First-principles data

We ran HSE06 on SrCa4S5 [C2/m] and found that its volume is 24.0 Å³ per atom.
We ran r2SCAN on Ga1 Lu1 O3 [R-3c] and found that its volume is 10.7 Å³ per atom.
When Co1 Cr1 V2 [P4/mmm] is calculated with PBEsol, the volume is 11.7 Å³ per atom.
We ran PBEsol on Ni2 Rh1 Sc4 [R-3m] and found that its volume is 17.4 Å³ per atom.
When Al2 Co3 Hf3 In1 Ir3 [Imm2] is calculated with r2SCAN, the volume is 15.3 Å³ per atom.
When Co2 Ge2 W1 [Fmmm] is calculated with WC, the volume is 13.4 Å³ per atom.
We ran PET-OMAD-S+D3(BJ) (machine-learned potential) on Al1 Ga1 Se3 [Cmc21] and found that its volume is 21.8 Å³ per atom.
When Ba1 Nb2 O6 Pb1 [P4/mmm] is calculated with MACE-MPA-0 (machine-learned potential), the volume is 14.2 Å³ per atom.
When MgSc7Rh2Ag6 [I4mm] is calculated with PET-MAD-S 1.6 (machine-learned potential), the volume is 18.8 Å³ per atom.
We ran SevenNet-l3i5 (machine-learned potential) on TaCu2Al [P4mm] and found that its volume is 14.5 Å³ per atom.
When Co1 Cu3 Pd2 Sn2 [Pmmm] is calculated with PET-OMat-S (machine-learned potential), the volume is 14.8 Å³ per atom.
We ran r²SCAN+SOC on ScIrGa [P-62m] and found that its volume is 17.0 Å³ per atom.
We ran WC on Ti6As2O [C2/m] and found that its volume is 14.4 Å³ per atom.
When WC-type RuB is calculated with HISS, the volume is 9.7 Å³ per atom.
When MnCoZn2 [Pmmm] is calculated with PBEsol, the volume is 12.2 Å³ per atom.
We ran r²SCAN+SOC on HfCuSi2 [P4/nmm] and found that its volume is 15.0 Å³ per atom.